Calculated properties

La2Cu3Ga4Ge in P-4m2 was studied in DFT-r2SCAN, where its Ge 4p PDOS at E_F (states/eV/Ge atom) equals 0.17.